DFT (r2SCAN) predicts that Cd on Ga's site at the threading edge (a-type) dislocation in GaN (space group P63mc) (Burgers vector 1/3⟨11-20⟩, line along [0001], glide plane (1-100), core structure: 8 ring, one defect per 10.4 Å of line) has a distance from Cd to its nearest atom (at the core, charge -1) of 2.27 Å, a Löwdin charge of Cd (at the core, charge -1) of 1.49 e, a distance of its best site from the core's centre (charge -1) of 2.3 Å and an excess Voronoi volume of its best site in the clean core (charge -1) of 15.6 %.